Calculated properties

According to SevenNet-l3i5 (machine-learned potential), PbHg3Se2Te2 (Pm) has a formation enthalpy of -0.22 eV atom⁻¹.
At the PBE level, CdHgZn6S8 (P3m1) (remark: doubtful: it includes the strain energy of another functional's geometry) shows a formation enthalpy of -0.67 eV atom⁻¹.
At the PBEsol level, monoclinic tantalum tungsten carbide Ta₃WC₄ (C2/m, no. 12) (ordering with C2/m symmetry, 46% of pairs unlike) (remark: doubtful: it includes the strain energy of another functional's geometry) shows a formation enthalpy of -0.45 eV atom⁻¹.
At the PBE level, monoclinic indium gallium aluminum nitride InGa₄AlN₆ (Cm, no. 8) (remark: doubtful: it includes the strain energy of another functional's geometry) shows a formation enthalpy of -0.41 eV atom⁻¹.
According to MACE-MPA-0 (machine-learned potential), trigonal iron cobalt selenide Fe₅CoSe₆ (P3̄m1, no. 164) has a formation enthalpy of -0.09 eV atom⁻¹.
At the PBE level, tetragonal tin tungsten oxide SnWO₅ (I4mm, no. 107) (remark: doubtful: it includes the strain energy of another functional's geometry) shows a formation enthalpy of -1.72 eV atom⁻¹.
According to LDA, cubic tin oxide SnO (F4̄3m, no. 216) (remark: doubtful: it includes the strain energy of another functional's geometry) has a formation enthalpy of -0.97 eV atom⁻¹. In the lab, SnO (P4/nmm) shows a formation enthalpy of -280.7 kJ/mol (298 K).
At the PBE+D3(BJ) level, rhombohedral lead mercury iodide PbHg₂I₆ (R3m, no. 160) shows a formation enthalpy of -0.65 eV atom⁻¹.
According to LDA, hexagonal aluminum nitride AlN (P6̄m2, no. 187) (remark: doubtful: it includes the strain energy of another functional's geometry) has a formation enthalpy of -0.99 eV atom⁻¹. When AlN (P63mc) is measured, the formation enthalpy is -318 kJ/mol (298.15 K).
According to PET-OMat-S (machine-learned potential), orthorhombic Fe-Co-Pt-Ni compound FeCoPtNi (Pmmm, no. 47) has a formation enthalpy of -0.15 eV atom⁻¹.
At the PBEsol level, monoclinic In₂GeSiO₇ (Cm, no. 8) shows a formation enthalpy of -1.99 eV atom⁻¹.
According to PBE+U, orthorhombic gadolinium ruthenium rhodium boride Gd₂Ru₃Rh₂B₄ (Pbam, no. 55) has a formation enthalpy of -0.40 eV atom⁻¹.
According to PBEsol, trigonal lanthanum yttrium scandium oxide La₂YScO₆ (P3m1, no. 156) (remark: doubtful) has a formation enthalpy of -3.47 eV atom⁻¹.
At the LDA level, rhombohedral PbSiPAs (R3m, no. 160) shows a formation enthalpy of 0.07 eV atom⁻¹.
At the PBE level, Al2CO (P-6m2) shows a formation enthalpy of -1.22 eV atom⁻¹.
According to PBEsol, monoclinic Ru-Ni-Cu-Al compound RuNiCu₄Al₆ (P2/m, no. 10) has a formation enthalpy of -0.26 eV atom⁻¹.